First-principles data

a (100)-oriented KAg2SbSe4 surface (space group I-42m) (17.5 Å thin film) was studied in r2SCAN, where its E_vac − E_VBM equals 4.91 eV.
Within OFR2, the (100) surface plane of GaO (gallium(II) oxide) (space group Immm) (9.8 Å thin film) is found to have an E_vac − E_VBM of 4.73 eV.
Within HSE06, the (001) surface plane of EuMoO4 (europium(II) molybdate) (space group I4_1/a) (11.5 Å thin film) is found to have an E_vac − E_VBM of 4.54 eV.
Within PBEsol, the (100) surface of GaAl4As2Sb3 (space group I-4m2) (8.4 Å film) is found to have an E_vac − E_VBM of 4.84 eV.
Within vdW-DF2, an atomically thin sheet of PtS2Cl2 (space group C2/m) (1 monolayer) is found to have an E_vac − E_VBM of 7.02 eV.
Within HSE12s, a (110)-oriented Cs2LiFeCl6 surface (space group Fm-3m) (10.6 Å thin film) (remark: not the ground state) is found to have an E_vac − E_VBM of 7.73 eV.
An atomically thin sheet of PbO (plumbous oxide) (space group P6_3mc) (2 ML) was studied in r2SCAN+rVV10 (remark: doubtful), where its E_vac − E_VBM equals 4.64 eV.
Within PBEsol, a (010)-oriented KRuO3 surface (space group P2_1/c) (8.2 Å thin film) is found to have an E_vac − E_VBM of 4.35 eV.
a (11-20)-oriented NaLiO2 surface (space group P6_3/mmc) (8.2 Å thin film) was studied in PBEsol, where its E_vac − E_VBM equals 3.62 eV.
An atomically thin sheet of W2SnS5Te (space group Cm) (2 ML) was studied in HISS (remark: doubtful), where its E_vac − E_VBM equals 6.35 eV.
a (10-10)-oriented Pb2SnS2Te surface (space group P-3m1) (14.8 Å thin film) was studied in r2SCAN, where its E_vac − E_VBM equals 5.14 eV.
Within HSE06, a (100)-oriented Sr2CdPAs surface (space group Cmc2_1) (8.7 Å thin film) is found to have an E_vac − E_VBM of 3.91 eV.